MnVO4 in Pc was studied in r2SCAN+U, where its total magnetic moment per atom equals 0.67 Bohr magnetons per atom.
LiBaBr3 in R-3c was studied in hybrid DFT (HSE06), where its theoretical smallest direct gap equals 5.27 eV.
CoMnO3 in R3c was studied in r2SCAN+U, where its theoretical bandgap equals 0.39 eV.
monazite-(Nd) (neodymium phosphate) was studied in DFT (r2SCAN) (remark: 4f moments left out), where its total magnetic moment per atom equals 0.00 Bohr magnetons per atom.
zinc sulfate in Pc, #7 was studied in DFT-PBE, where its total magnetic moment per atom equals 0.00 Bohr magnetons per atom.
InMgYb in P6̄2m, #189 was studied in DFT (r2SCAN), where its ρ_calc equals 6.62 g/cc, its ΔE vs. competing phases equals -19 meV atom⁻¹, its cohesive energy of the solid equals 2.48 eV/atom and its N(E_F) equals 1.07 per eV per atom.
LiTmF4 in P4/nbm was studied in DFT (r2SCAN), where its ΔE_f equals -4.09 eV/atom.
Within HSE06 with spin-orbit coupling, Li2BaPbF6 in Fm-3m is found to have an offset of the lowest direct bandgap above the fundamental bandgap (HSE06 hybrid functional with spin–orbit interaction) of 0.00 eV and a decrease in the HSE06 bandgap on including SOC of 0.78 eV.
Ti₂B₂H₃ in R3̄m, #166 was studied in DFT (r2SCAN), where its mean atomic volume equals 6.8 Å³ per atom.
NiCo2Mn3O8 in C2/m was studied in DFT (r2SCAN) (remark: the magnetic order is undecided), where its total magnetic moment per atom equals 0.50 Bohr magnetons per atom.
LuHfNbO6 in Pc was studied in DFT-PBE, where its ΔE_f equals -3.18 eV/atom.
Within DFT-PBE, GaZnNiMn₃ in P3m1, #156 is found to have a ρ_calc of 7.54 g/cc, a ΔE vs. competing phases of 161 meV atom⁻¹, a cohesive energy of the solid of 3.37 eV/atom and a N(E_F) of 0.54 per eV per atom.